Calculated properties

formula, symmetry, system, method, defect formation energy [eV]
Fe₆NiO₂₄RhSr₈, No. 123, "neutral vacant oxygen site (Va_O), O-rich", r2SCAN, 1.19
CmHf₆N₉, No. 148, "neutral vacant nitrogen site (Va_N), N-rich", r2SCAN, 4.06